First-principles data

crystal; symmetry; case; theory; remark; result
Pb7S3Se4; C2/m, No. 12; V_{S}^0 center (site 2 of 2), 28-atom cell, from the pure elements; GGA-PBEsol; doubtful: it relaxed to a cell whose proportions differ from the given one's by over 8%; formation energy 2.2 eV
ScIn2CrO6; R3, No. 146; Ga_{In} center (site 2 of 2), 1 in 8; GGA-PBEsol; -; substitution energy -0.4 eV
FeInGaSe4; I-4, No. 82; -; r²SCAN; doubtful: it includes the strain energy of another functional's geometry; energy of mixing from FeIn2Se4 and FeGa2Se4 in the I-42m structure -0.974 meV/atom
cation-ordered wurtzite Zn3WN4; -; Au_{Zn} center (site 2 of 2), 1 in 12; r²SCAN; -; "net spin moment of the cell 1 μB; largest spin moment on one atom 0.242 μB"
(1 0 0)-oriented BaCaLa surface; P4/nmm, No. 129; 5.9 Å film; HSE; doubtful: it includes the strain energy of another functional's geometry; surface energy 0.5 J/m2
HfCrRuAl; F-43m, No. 216; Mo_{Cr} center, 1 in 8; r2SCAN+rVV10; doubtful: the moment doesn't fit the electron count, so bands are partly filled on this k-mesh; "net spin moment of the cell 23.78 μB; largest spin moment on one atom 3.244 μB"
CaB2S4; Cc; neutral S vacancy (site 4 of 4), 42-atom cell; r²SCAN; -; "mean outward shift of the defect site's first shell of neighbours -0.466 Å; largest shift of a host atom 1.467 Å"
SnGe3SeTe3; Pm, No. 6; Se_{Te}^0 center (site 1 of 3), 32-atom cell, from the pure elements; DFT-LDA; doubtful: it includes the strain energy of another functional's geometry; formation energy -0.1 eV
Mn3Si; Fm-3m; Rh substituting for Si, 25% Rh; r²SCAN; doubtful: the cells may be in different spin or electronic states, so their differences needn't come from the stated change; "lattice constant a 5.861 Å; mean distance from the doped site to its 8 nearest neighbours 2.569 Å; change in volume per atom 16.49 %"
Ba3ScNb2O9; P-3m1, No. 164; V_{Ba}^0 center (site 1 of 2), 30-atom cell, from the pure elements; GGA-PBEsol; -; formation energy 3.8 eV
(0 1 0)-oriented SrCuTaS4 surface; P2_1/m, No. 11; 8.3 Å film; r2SCAN+D3(BJ)-ATM+SOC; doubtful: it includes the strain energy of another functional's geometry; surface energy 0.3 J/m2
Hf3TiSe8; -; neutral Hf vacancy (site 2 of 2) in a sheet, 36-atom cell; HISS; -; "calculated widest gap near the Fermi level 1.071 eV; calculated gap between filled and empty levels 0.000 eV"
Al2GeSe; I-42d; (110) surface, 10.1 Å film; GGA-PBEsol; -; surface energy 0.7 J/m2
CaGa2As2O7; R32, No. 155; S_{O} center (2-fold site), 4.76% S; HSE; -; "calculated widest gap near the Fermi level 4.600 eV; calculated gap between filled and empty levels 4.600 eV"
Y4CuIn; P21/m; -; r2SCAN+SOC; -; density of states within about 0.4 eV of the Fermi level 0.869 states/eV per atom
(1 0 0)-oriented CaPd2Sn surface; Pna2_1, No. 33; 11.2 Å film; HSE; -; work function 3.4 eV